Calculated properties

single Mg adatom at an A step (with a square microfacet) of Pd(111)
functional: transition-state theory on r²SCAN+rVV10 with PBEsol's prefactor
remark: this method missed its lab check on barriers; the slab's magnetism may be an artefact; only a scale, as the barrier is under 3 kT
terrace hopping rate per path at 100 °C: 2.6e+11 s⁻¹
terrace hopping rate per path at 250 °C: 5.2e+11 s⁻¹
terrace hopping rate per path at 400 °C: 7.6e+11 s⁻¹

Mn monomer at a close-packed step on Au(100)
functional: transition-state theory on RPBE with r²SCAN+rVV10's prefactor
remark: the same calculation in r2SCAN+rVV10 missed its lab check on barriers
terrace hopping rate per path at 25 °C: 1.9 s⁻¹
terrace hopping rate per path at 100 °C: 580 s⁻¹
terrace hopping rate per path at 250 °C: 390000 s⁻¹
terrace hopping rate per path at 400 °C: 1.5e+07 s⁻¹

a single Rh adatom at an A step (with a square microfacet), with Sn in every second site of its edge, of Rh(111)
functional: transition-state theory on r²SCAN+rVV10 with PBEsol's prefactor
remark: this method missed its lab check on barriers; the slab's magnetism may be an artefact; the added element's arrangement is assumed; the prefactor is assumed, and may be tenfold off; only a scale, as the barrier is under 3 kT
terrace hopping rate per path at 250 °C: 4.8e+11 s⁻¹
terrace hopping rate per path at 400 °C: 7.8e+11 s⁻¹

single Mn adatom at an A step (with a square microfacet) of Ru(0001)
functional: transition-state theory on RPBE with PBEsol's prefactor
remark: the same calculation in r2SCAN+rVV10 missed its lab check on barriers
terrace hopping rate per path at 25 °C: 1.1e+10 s⁻¹
terrace hopping rate per path at 100 °C: 3.3e+10 s⁻¹
terrace hopping rate per path at 250 °C: 1.1e+11 s⁻¹